PBEsol predicts that LaNiAl in P-62m has an atomic volume of 19.3 Å³ per atom.

mBJ gives LiSr2AuO4 in P4/mmm, no. 123 (biaxial ε∥ = +1%, (001) plane) a hole effective mass (harmonic mean over directions) of 1.572 m₀.

PBEsol gives NiAuPd3Ag in P-6m2, no. 187 a density of states N(E) averaged over approximately EF ± 0.2 eV of 1.482 states/eV per atom, a spin polarization near the Fermi level of -58.25 % and a largest atomic spin magnetic moment of 0.674 Bohr magnetons.

AM05 gives HCoOCl in P6_3mc, no. 186 (udud magnetic order) a largest atomic spin magnetic moment of 2.473 Bohr magnetons and an energy referenced to the solution from a parallel initial spin alignment of -0.423 meV per Co atom.

PBEsol+DMFT predicts that Ti3V2N4 in C2/m, no. 12 has a highest long-lived on-site d-electron moment in the paramagnetic (PM) phase of 0.084 Bohr magnetons, a largest instantaneous d-electron local moment of 1.807 Bohr magnetons and a m*/m_band of 1.235.

rev-vdW-DF2 gives W2Mo2SSe7 in P3m1, no. 156 (biaxial ε∥ = +1%, (0001) plane) a calculated band gap of 0.43 eV.

WC gives Cd3SbBr3 in Pm-3m a R at 589 nm of 29.51 %, an index of refraction n for 589 nm light of 2.881, an extinction coefficient k at 589 nm of 1.134, an index of refraction n for 193 nm light of 1.396 and an extinction coefficient k at 193 nm of 1.186.

r2SCAN gives Al4B3As7 in Imm2, no. 44 a bulk modulus B0 of 94 GPa.

r2SCAN gives Na2BaBe2F8 in R-3m, no. 166 a formation enthalpy of -3.55 eV/atom.

SevenNet-l3i5 (machine-learned potential) gives Au2SnBi in P3m1, no. 156 a frequency of the lowest Γ-point optical mode (negative values denote imaginary frequencies) of 12.80 1/cm.

PBEsol gives CdPbTeO6 in P312, no. 149 (at the lattice parameters of MnPbTeO6) a density of states N(E) averaged over approximately EF ± 0.2 eV of 0.456 states/eV per atom.

GAM gives Sr6SbP5 in P31m (on the lattice of Ca6SbP5) a conduction-band effective mass of 0.37 m₀.

PET-OMat-S (machine-learned potential) gives Sn2C9Si5 in R3m, no. 160 a frequency of the lowest Γ-point optical mode (negative values denote imaginary frequencies) of 62.53 1/cm.

PBEsol predicts that Rh5TlAl4 in P4/mmm (+2.4% shear strain between [100] and [001]) has a density of states N(E) averaged over approximately EF ± 0.2 eV of 0.268 states/eV per atom, a strain energy Es of 1.463 meV atom⁻¹ and a shear stress of 1.374 GPa.

r2SCAN gives AuGe4 in Ccce, no. 68 (biaxial ε∥ = +1.2%, (010) plane) a maximum distance from Ge to its first-shell neighbors of 2.722 Å.

MACE-MPA-0 (machine-learned potential) gives Zr2CrIr2CuGa2 in P-4m2, no. 115 a c44 of 10.07 GPa, a Poisson's ratio (Hill) of 0.437, a longitudinal sound speed in the polycrystalline material of 4.363 km s⁻¹, a transverse sound velocity vt of the polycrystalline aggregate of 1.464 km s⁻¹ and a Debye temperature from elastic constants of 197.1 K.

r2SCAN predicts that TaWMo2S8 in Cm, no. 8 (biaxial ε∥ = -3.6%, (100) plane) has a density of states N(E) averaged over approximately EF ± 0.4 eV of 0.281 states/eV per atom.

r2SCAN predicts that manganese(II) pyrophosphate (Mn2P2O7) in P2_1/c, no. 14 has a density of 3.777 g/cm³, a nearest-neighbor distance averaged over all atoms of 1.635 Å, a unit-cell parameter a of 4.541 Å, a lattice parameter b of 10.28 Å, a c of 5.385 Å and a β (conventional cell) of 97.11 degrees. Experiment gives Mn2P2O7 (C2/m) a density of 3.707 g/cm³.

LDA gives PNbO4 in C2/c, no. 15 a conduction-band effective mass of 0.85 m₀.

HSE06+D3 gives C6H12N3OP in R3m, no. 160 (at 2 GPa) a calculated minimum direct energy gap of 5.607 eV and a hole effective mass (harmonic mean over directions) of 1.818 m₀.

TASK gives Co12Cu3Pd in P-6m2 a calculated band gap of 0.00 eV.

PET-OMat-S (machine-learned potential) gives Si2S3Se in P1, no. 1 (atomic ordering with P1 symmetry) (remark: doubtful: it includes the strain energy of another functional's geometry) an energy relative to the ordered Cm structure of -0.328 meV atom⁻¹.

PBEsol+U gives UOs2 in Fd-3m a magnetic moment per atom of 0.43 μ_B/atom.

PET-OMat-S (machine-learned potential) gives TiNi3 in I4/mmm a formation enthalpy of -0.43 eV/atom. When TiNi3 (DO24, P63/mmc) is measured, the formation enthalpy is -140 kJ/mol.

vdW-DF predicts that Ba3NiO4 in R-3c, no. 167 (under biaxial strain of +1% in the (0001) plane, other dimensions fixed) has a largest atomic spin magnetic moment of 1.261 Bohr magnetons.

LAK predicts that Ag2PdSn in P2_1/m, no. 11 has a density of states N(E) averaged over approximately EF ± 0.2 eV of 0.318 states/eV per atom.

r2SCAN predicts that Cs3Na3Bi2 in P3m1, no. 156 (remark: doubtful: the gap is so narrow that the bands may be crossed or inverted) has a calculated minimum direct energy gap of 0.139 eV.

GLLB-SC gives TeAsI in P2_1/m, no. 11 (biaxial ε∥ = -1.2%, (100) plane) a calculated band gap of 1.41 eV.

LDA predicts that W2MoSe6 in P-6m2 has a conduction-band effective mass of 0.55 m₀.

PBEsol gives Pd2In3 in P-3m1, no. 164 a R at 589 nm of 58.37 %, an index of refraction n for 589 nm light of 2.828, an extinction coefficient k at 589 nm of 3.538, an index of refraction n for 193 nm light of 1.235 and an extinction coefficient k at 193 nm of 1.870.

SOGGA11 gives Co4Pt5 in I4/mmm, no. 139 a magnetic moment per atom of 0.98 μ_B/atom.

PBEsol predicts that Ca3FeN3 in Cmcm, no. 63 has an atomic volume of 14.7 Å³ per atom.